Simulation summary

DFT-HSE06 predicts that an O vacancy near the monoclinic-ZrO$_{2}$(001)/amorphous-SiO$_{2}$ interface (3.5 Å into the monoclinic ZrO2 from interface 2, at a site bonded to 3 Zr, Fermi level at the VBM of monoclinic ZrO2, against O2 molecules) (remark: one site in one model; the defect moves or rebonds away from this site; not checked against measurements) has an E^f (q = +2) of -1.86 eV. DD-r²SCAN gives the Al–N complex (AlGe–NO) in quartz-type germanium dioxide (charge-state-specific ground-state geometry) (remark: the supercell may bias an open shell's anisotropy; not checked against measurements) a minimum principal component of the elastic dipole tensor for q = 0 (positive = expansive) of 0.2 eV, an intermediate principal elastic dipole component, charge 0 (sign convention: positive = expansive) of 2.0 eV and a largest principal value of the elastic dipole tensor in charge state 0 (positive for lattice expansion) of 4.4 eV. ωB97X-D3(BJ) predicts that the gas-phase reaction RuCl4 + HI → RuCl3I + HCl (remark: a ground state's spin is unsure) has a Ru–Cl bond distance (reacting bond, first reactant) of 2.16 Å, a MBO(Ru–Cl) for the reacting bond in the first reactant of 1.10 and a Hirshfeld charge of Ru in the first reactant of 0.51 e. DD-r²SCAN predicts that O-site Te (TeO) in alpha-alumina (total magnetic moment 0 μB for q = +4 and 1 μB for q = +3) (remark: it has rearranged away from the named sites; one charge is never the lowest (negative U); an unsure charge correction; such values missed their lab check) has a Franck–Condon energy E$_{FC}$ in final charge state +4, from the ground-state geometry of initial charge state +3 of 1.66 eV, a mean number of phonons emitted (Huang–Rhys factor) on relaxing in charge state +4 from the charge +3 geometry of 40, an effective harmonic phonon energy of the q = +4 potential energy curve in the +4/+3 configuration coordinate diagram of 35 meV, a Franck–Condon energy E$_{FC}$ in final charge state +3, from the ground-state geometry of initial charge state +4 of 1.70 eV, a mean number of phonons emitted (Huang–Rhys factor) on relaxing in charge state +3 from the charge +4 geometry of 41 and an effective harmonic phonon energy of the q = +3 potential energy curve in the +4/+3 configuration coordinate diagram of 35 meV.